Computed values

Calculations on diffusion of the Si self-interstitial along the coincidence interface of Pnma NiSi(010) with Ta-terminated WC-type TaN(0001) (lattices matched 5:19 by surface cells, in-plane rotation 7.4°, TaN lattice strained to fit by 3.5% and -3%) with RPBE (remark: the same calculation in r2SCAN missed its lab check; an idealized interface; may depend on the cell's width; the defect's lowest form includes an antisite, and might come apart) yield a segregation energy referenced to the identical defect in bulk NiSi (negative values favor segregation) of -2.40 eV.